Hf2AuN (P6_3/mmc) by AM05 => density of states within about 0.4 eV of the Fermi level 0.471 states/eV per atom